Simulation summary

When triclinic Se8S (P1, No. 1) (temperature: 600, bands: hse06, carriers: holes, doping: 19) is calculated with AMSET without the carriers' screening of phonons (r²SCAN's bands fitted to HSE06's, with spin-orbit coupling), the mobility of holes at 600 K by AMSET is 22 cm²/(V s), the mobility of holes at 600 K by AMSET along the second-best axis is 18 cm²/(V s), the share of polar phonons in the pure crystal's scattering of holes at 600 K is 34 %, the rate at which polar phonons scatter holes in the pure crystal at 600 K is 41.3 per ps, the mobility with 10¹⁹ holes per cm³ at 600 K by AMSET is 17 cm²/(V s) and the conductivity with 10¹⁹ holes per cm³ at 600 K by AMSET is 28 S/cm.
We ran AMSET without the carriers' screening of phonons (r²SCAN's bands fitted to HSE06's, with spin-orbit coupling) on orthorhombic Zn2SbAs (Pca21, No. 29) (temperature: 600, bands: hse06, carriers: holes, doping: 19) and found that its mobility of holes at 600 K by AMSET is 204 cm²/(V s), its mobility of holes at 600 K by AMSET along the second-best axis is 131 cm²/(V s), its share of polar phonons in the pure crystal's scattering of holes at 600 K is 97 %, its rate at which polar phonons scatter holes in the pure crystal at 600 K is 30.2 per ps, its mobility with 10¹⁹ holes per cm³ at 600 K by AMSET is 165 cm²/(V s) and its conductivity with 10¹⁹ holes per cm³ at 600 K by AMSET is 264 S/cm.